First-principles data

* am-InGaZnO4, O atom (bonded to 1 In, 1 Ga and 1 Zn; 3.79 Å from the defect) at an O vacancy holding one H (charge +1; as H on metal; the missing O was bonded to 2 In and 1 Ga; nearest metals Ga at 1.9 Å, In at 2.1 Å, In at 2.7 Å, In at 3.5 Å and In at 3.6 Å): DFT (r2SCAN) (remark: not checked against measurements; a learned potential made the glass; without the cell's charged background, about 0.2 eV higher per unit of positive charge; with the core hole its sign may differ) initial-state O 1s binding-energy shift (relative to its element's mean in the defect-free film) -0.32 eV, initial-state O 1s binding-energy shift (relative to the same atom without the defect) 0.17 eV